DFT results

According to r²SCAN, Co substituting for Ti at the coincidence interface of C54 TiSi2(001) with Ti-terminated TiN(111) (one solute atom per 1.38 nm², matched at 7:19 surface cells, rotated by 4.2°, TiN strained by -3.1% and -3.6%, with a the shortest axis and c the longest) (remark: not checked against measurements; an idealized interface, with no sites tried inside the TiN; the host has moments that may be an artifact; the interface was relaxed in a higher electronic state) has a segregation energy from a substitutional site in bulk TiSi2 (negative if bound) (most stable site) of -1.90 eV.

At the ωB97M-V/SMD//B3LYP-D4 level, the aqueous cleavage of the Si-N bond of SiCl(OH)2-NHSiH3 (a cluster model of nitride with leftover Cl) by HO2⁻ (keeping its O-O bond) (3 further explicit waters, etchant at 1 mol/L, associative path) (remark: this method missed its lab check; the change with temperature is unreliable; ωB97M-V's Si-N barriers are far below those from measured etch rates) shows a Gibbs energy barrier at 80 °C (largest rise from the reactants or any minimum reached first) of 65.9 kJ/mol and a log10 of the Eyring rate per bond in s⁻¹ (80 °C, 1 mol/L of etchant) of 3.1.

According to ωB97M-V/SMD//B3LYP-D4, B–O bond scission via acidic hydrolysis with H₃O⁺(aq) in the BF₂–OSi(OH)₃ cluster model of borosilicate glass (with 3 extra explicit water molecules and 1 M etchant, via an associative route) (remark: this method missed its lab check) has a Gibbs energy of the product complex relative to the separated reactants (25 °C) of 9.4 kJ/mol.

According to r2SCAN+rVV10, the etch step (*NH)(*O)SiF2 + HF(g) + H2O(g) → (*NH)SiF3 + *OH + H2O(g) (HF breaking the Si-O back bond, with H2O as the proton's relay; once the site has reacted with 1 HF) on a-Si₂N₂O (1.7 NH₂ nm⁻², 3.4 OH nm⁻², 3.4 NH nm⁻²) (reacting Si with initial Si–F 1.58, 1.60 Å, Si–O 1.62 Å and Si–N 1.68 Å, 1.62 Å bond cleaved, 1.18 nm² supercell) (remark: one patch of a glass that a learned potential made; one site of one small amorphous model; the surface is metastable, as it has a lower form) has a zero-point correction to the co-adsorption energy of both molecules before reaction of 0.13 eV.

According to r2SCAN ΔSCF on r2SCAN+rVV10 geometries, a C atom (in CO; bonded to O, and to 3 Rh of the surface) of reacted Cr(CO)6 (split into C4CrO4 (on Rh) and 2 × CO (on Rh)) on pristine Rh(111) (surface coverage 1.01 nm⁻²) (remark: its lab check passed, but had no case like this; other products may be lower) has a core-level C 1s binding energy (from the Fermi level, calibrated to one measured line) of 285.23 eV.

According to HSE06, the point defect Ruᵢ in magnesium aluminum oxide spinel (remark: a lower state may be missing; less sure for a partly filled d or f shell; a charge may not be stable; the host's gap may be too narrow; this method missed its lab check) has a transition level above valence band (+2/+1) of 5.00 eV, a transition level below conduction band (+2/+1) of 2.19 eV, a transition level above valence band (+1/0) of 5.22 eV and a transition level below conduction band (+1/0) of 1.96 eV.

According to r2SCAN on r2SCAN+rVV10 geometries, a free-standing (100) film of 8 cation layers cut from tetragonal (P42/nmc) Hf0.5Zr0.5O2 (indexed on a 3.6 × 3.6 × 5.2 Å cell, Hf and Zr in alternate planes, with 1 NH3 taken up on each face per 37 Å² cell) (remark: not checked against measurements) has an energy of the crystal that it was cut from relative to the bulk monoclinic (P21/c) phase of 113.7 meV per cation.

At the HSE06 on r2SCAN geometries level, an O atom (bonded to 4 In; 2.60 Å from the defect) at an O vacancy holding one H (charge +1; as H on metal; the missing O was bonded to 4 In; nearest metals In at 2.1 Å, In at 2.1 Å, In at 2.5 Å, In at 2.9 Å and Zn at 3.7 Å) in a-InGaZnO (In:Ga:Zn = 10:1:1) (remark: such values missed their lab check; a learned potential made the glass) shows a quadrupole coupling C_Q of ¹⁷O of 1.99 MHz.

At the r2SCAN+rVV10 level, the band of the rock of CH3 bonded to Pt (6 modes per cell) at the reacting site after the step Pt(MeCp)Me3 → C9H15Pt* + H* (Pt(MeCp)Me3 dissociates at a C-H bond of the ring's methyl) on bare Ru(0001) surface (simulation cell of 1.0 nm²) (remark: such values missed their lab check in r2SCAN+rVV10; the product may have lower forms) shows a harmonic wavenumber of the band's lowest mode of 838 cm-1 and a harmonic wavenumber of the band's highest mode of 880 cm-1.

According to LAK on r2SCAN geometries, an O atom (bonded to 1 In, 1 Ga and 2 Zn; 3.38 Å from the defect) at interstitial H (charge +1; as a hydroxyl; nearest metals In at 2.4 Å, Zn at 2.4 Å, Zn at 2.5 Å, Zn at 2.6 Å and Zn at 2.7 Å) in a-InGaZnO (In:Ga:Zn = 2:1:3) (remark: such values missed their lab check; a learned potential made the glass) has a quadrupole coupling C_Q of ¹⁷O of -2.12 MHz.

According to optB88-vdW//rev-vdW-DF2, the reaction Ir(cyclo[CH2CH2CHCHCH2CHCHCH])(Cp)* → Ir(Cp)* + cyclo[CH2CH2CHCHCH2CHCHCH]* on Ir(100) (remark: the same calculation in rev-vdW-DF2 missed its lab check; an adsorbate's ring lies on the surface, and has nearly left its metal; a much lower path may exist; an earlier saddle may be higher) has an activation barrier from the adsorbed reactant of 1.39 eV.

At the LAK on r2SCAN+rVV10 geometries level, HfS₂ (P-3m1) with 2.08% of the S sites occupied by As (6.2×10²⁰ cm⁻³) (bulk layered compound, periodic impurities in the neutral charge state, lattice vectors from r2SCAN+rVV10 before doping, SOC off) (remark: not checked against measurements) shows a magnetic moment per dopant of 1 μB, a magnetic moment on As of 0.31 μB and a magnetic moment on As's neighbors of 0.06 μB.

According to PBEsol ΔSCF on r2SCAN+rVV10 geometries, a Cl atom (in Cl4Ta; bonded to Ta; Cl-Ta 2.42 Å) of reacted TaCl5 (split into Cl4Ta (on O and Zn) and Cl (on Zn)) on hydroxylated (0001) slab of wurtzite ZnO (bridging OH: 5.6 nm⁻²) (surface coverage 0.92 nm⁻²) (remark: not checked against measurements; the slab has an unscreened polarization field; other products may be lower) has a core-level Cl 2p3/2 binding-energy shift (relative to Cl bonded to Ta in gaseous TaCl5, a mean over 5 such atoms) of -4.68 eV.

According to PBEsol, randomly located oxygen interstitial defects (O_i) in CoSi (cobalt monosilicide) (P2₁3, No. 198) (12.0 per 100 host sites, ferromagnetic initial configuration) (remark: a cell changed shape, which a film might not allow; not fully relaxed) has a density of 6.33 g/cm³ and a volume change from the perfect crystal with as many sites (uncertain by 0.5 points or more) of 12.9 %.

At the PBEsol on HSE06 geometries level, F on O's site next to Ti on Hf's site in HfSiO4 (I41/amd) (charge 0, spin 1/2, about Cs symmetry, nucleus: O with 1 Si at 1.63 Å, 1 Ti at 2.20 Å and 1 Hf at 2.21 Å, 2.2 Å from the atom with the most spin) shows an isotropic ¹⁷O hyperfine coupling a of 5.58 MHz, an axial ¹⁷O hyperfine coupling b (A∥ = a + 2b) of -0.86 MHz, a quadrupole coupling eQVzz/h of ¹⁷O of 2.97 MHz and a net spin on the atom (in its Voronoi cell) of 0.012 electrons.

At the ωB97X-V level, the transition structure for gas-phase ligand exchange, WBr₅ + SiH₃N(CH₃)₂ → W(N(CH₃)₂)Br₄ + SiH₃Br (on the doublet potential energy surface) shows a Si-Br distance (forming bond) of 2.45 Å and a Si-Br Mayer bond order (forming bond) of 0.69.

At the rev-vdW-DF2 level, the band of the O-H stretch of OH bonded to Hf and Si (one mode per cell) at the reacting site after the step O-Hf(OMe)3* + H2O → O-Hf(OH)(OMe)2* + MeOH (earlier: Hf(OMe)4 monomer binds at O-H and loses OMe as MeOH) on α-cristobalite SiO₂(101) surface with 4.9 single silanol groups per nm² (simulation cell of 1.6 nm²) (remark: such values missed their lab check in r2SCAN+rVV10; the product may have lower forms) shows a harmonic wavenumber of 3575 cm-1.

According to r2SCAN+rVV10, a surface O atom (bonded to Ga, and to Hf of the adsorbate; 0.1 Å below the adsorbate-free surface's top heavy atom) beside reacted HfCp(NMe2)3 (turned into C11H25HfN3 (with H2 from the slab, on O)) on hydroxylated (010) surface of β-Ga₂O₃ with OH densities of 5.8 nm⁻² (terminal) and 5.8 nm⁻² (bridging) (surface coverage 0.73 nm⁻²) (remark: other products may be lower) has a bond length O-Ga of 1.86 Å and a bond length O-Hf (to the adsorbate) of 1.94 Å.

At the HSE06 on r2SCAN geometries level, Cu interstitial at the Ga-core 30° Shockley partial dislocation in GaSb (gallium antimonide) (F-43m, No. 216) (Burgers vector 1/6⟨112⟩, line along ⟨110⟩, glide plane (111), core structure: glide set, with its core atoms paired along the line, one defect per 17.3 Å of line) (remark: the same calculation in r2SCAN missed its lab check in Si; includes the potential of a charged line, which depends on the cell; an electronic state is unsure) shows a binding energy to the dislocation (positive if they attract, Fermi level 0.1 eV above the valence band) of 0.46 eV and a binding energy to the dislocation (positive if they attract, Fermi level 0.69 eV above the valence band) of 0.57 eV.

According to ωB97M-V//r2SCAN+rVV10, O2 adsorbed on GaN(10-10), with one F on each top Ga and one H on each top N (coverage 1.01 per nm², intact) (remark: not checked against measurements; at best metastable, as a reacted form is lower in r2SCAN+rVV10) has an adsorption energy (negative if bound) of -0.19 eV.

At the PBEsol on HSE06 geometries level, the Li_Mg–Li_Mg center in MgO (magnesia) (charge 0, spin 1, about D2h symmetry, nucleus: Mg with 6 O at 2.04 to 2.12 Å, 2.1 Å from the atom with the most spin, mean of 4 alike) (remark: HSE06, which gave the structure, may spread the hole too far; not a gapped ground state in this method; the isotropic part lacks core polarization) shows an isotropic ²⁵Mg hyperfine coupling a of 1.23 MHz and an axial ²⁵Mg hyperfine coupling b (A∥ = a + 2b) of -0.18 MHz.

According to r²SCAN, decohesion at a (01-12) layer of silicon atoms substituting for aluminum in Al₂O₃ (aluminum oxide) (R-3c, No. 167) (corundum-type structure, 2.05 Si per nm² or 1 per 2 primitive cells of the plane, neutral cell, cut between atomic planes 1.35 Å apart, with O outermost on both sides, with Si in the crystal before cleaving) (remark: on a k-mesh that may miss the band edges) has a calculated band gap (with any defect levels) of 1.50 eV.

According to PBEsol ΔSCF on r2SCAN geometries, the Cu_Ga–Ga_As center in GaAs (gallium(III) arsenide) (charge -2, atom: Ga with 3 Ga at 2.40 Å and 1 Cu at 2.66 Å, part of the defect) (remark: such values missed their lab check, which had only other elements; one k-point can split like atoms by about 0.3 eV; less sure, as charge may have moved towards the hole) has a core-level Ga 2p binding-energy shift (relative to the perfect crystal) of -1.32 eV.

According to PBEsol, the Mo–vacancy pair moving on the Ni sublattice in Ni (nickel) (path: the lowest for long-range travel) has a migration barrier of 1.11 eV.

At the PBEsol ΔSCF on r2SCAN+rVV10 geometries level, a surface Mo atom (bonded to 2 O and 10 Mo, and to F of the adsorbate; 1.1 Å below the adsorbate-free surface's top heavy atom) beside reacted ClF3 (split into Cl (on Mo) and 3 × F (on Mo)) on O-covered Mo(110) (0.50 ML, threefold sites, 2×1) (surface coverage 0.89 nm⁻²) (remark: its lab check passed, but had no case like this; other products may be lower) shows a core-level Mo 3d5/2 binding energy (from the Fermi level, calibrated to one measured line) of 228.38 eV and a core-level Mo 3d5/2 binding-energy shift (relative to the substrate's own line) of 0.48 eV.

At the rev-vdW-DF2//r2SCAN+rVV10 level, the reaction Li* + F* + 2 N2H4(g) → Li vacancy + LiF(N2H4)2(g) at a top Li atom (originally bonded to 5 F) on LiF(100) facet (cell area 1.18 nm²) (remark: not checked against measurements) shows an overall reaction energy per atom removed of 1.94 eV.

At the HSE06 on r2SCAN geometries level, Ga_P at the P core of the 90° Shockley partial dislocation in InP (indium(III) phosphide) (F-43m, No. 216) (Burgers vector 1/6⟨112⟩, line along ⟨110⟩, glide plane (111), core structure: glide set, with the double-period reconstruction, one defect per 16.7 Å of line) (remark: the same calculation in r2SCAN missed its lab check in Si) shows a binding energy to the dislocation (positive if they attract, Fermi level 0.55 eV above the valence band) of 1.91 eV and a binding energy to the dislocation (positive if they attract, Fermi level 1.35 eV above the valence band) of 2.06 eV.

At the PBEsol on rescaled r2SCAN geometries level, a freestanding 0.78 nm thick membrane with (10-11) surface orientation, made of TaSi₂ (tantalum disilicide) (P6₂22, No. 180) (20 atomic planes thick, silicon outermost on each side, initially 0.67 Å from the silicon plane beneath) shows a density of states at the Fermi level of 0.475 states/(eV atom).

At the r2SCAN+rVV10 level, Hf(OEt)4 adsorbed on hydroxylated anatase TiO2(001), with 4.7 terminal OH per nm² (0.39 intact molecules per nm²) (remark: the real surface's reconstruction is left out) shows a deformation energy of the surface of 2.94 eV, a deformation energy of the adsorbate of 2.48 eV, an interaction energy of the deformed adsorbate and surface of -8.43 eV and a nonlocal dispersion term of the adsorption energy of -1.10 eV.

At the PBE0-D3(BJ)/SMD//B3LYP-D4 with no outer waters level, the aqueous conversion of [Hf(C3H4O3)(H2O)6]²⁺ (dodecahedral, singlet, ligand bound by 1 alcohol O and 1 carboxyl O) to [Hf(C3H5O3)(OH)(H2O)4]²⁺ (pentagonal bipyramidal, singlet, ligand bound by 1 alcohol OH and 1 carboxyl O, protonated at coordinated alcohol O) (balanced by liquid water; ligand, in any protonation state: L-lactate) (remark: not checked against measurements) shows a standard Gibbs energy change at 25 °C of -9.4 kJ/mol.

At the r2SCAN molecular dynamics level, one impact of a neutral 50 eV Ar atom on β-Si₃N₄ (0001) face with 6.0 F/nm² plus 6.0 NH/nm² (normal incidence, aim point 0.1 Å from the highest-lying Si, line–atom distances 0.93 Å (F, 1.1 Å above top) and 0.10 Å (Si, 0.1 Å below top), 0 K slab) (remark: not checked against measurements; one trajectory, not a mean) shows a number of the slab's bonds left broken (between the atoms that remain, after relaxing) of 2 and a number of new bonds in the slab (between the atoms that remain, after relaxing) of 1.

According to transition-state theory on ωB97M-V//r2SCAN+rVV10, the ligand transfer F* + TiCl4 → Cl* + TiFCl3, which hands Cl to a top La atom (originally bonded to 9 F; already with 2 Cl in place of as many F) on LaF3(0001) (1.33 nm² cell) (remark: r2SCAN+rVV10 missed its lab check on barriers; a higher saddle may lie on the way; other bonds change too; the products lie above the transition state) has a log10 of the rate constant of crossing the barrier in s⁻¹ (from the adsorbed state, 150 °C) of 9.9, a log10 of the rate constant of crossing the barrier in s⁻¹ (from the adsorbed state, 250 °C) of 10.5 and a log10 of the rate constant of crossing the barrier in s⁻¹ (from the adsorbed state, 350 °C) of 10.9.